PET-OMAD-S (machine-learned potential) gives a (001) slab of Ta2NbSi6 [C222] (19.7 Å thin film) a surface energy σ of 2.29 J m⁻².